Computed values

Within r²SCAN0, PbGeS2O8 (space group R-3m) (on the lattice of BaGeS2O8) is found to have a computed lowest direct bandgap of 5.456 eV.
Within GGA-PBEsol, rock salt potassium bromide (uniaxially strained by -3% along [111]) is found to have a lattice constant a of 6.540 Å, a ρ of 2.829 g cm⁻³, a nearest-neighbor distance averaged over all atoms of 3.270 Å, a smallest first-neighbour distance of bromine of 3.270 Å, a distance from Br to its farthest first-shell neighbor of 3.270 Å and an average lateral strain of 1.096 %. Measurements on unstrained KBr (Fm-3m) find a density of 2.79 g/cm³. Measurements on unstrained KBr (rock-salt, Fm-3m) find a = 6.58 Å (powder X-ray diffraction).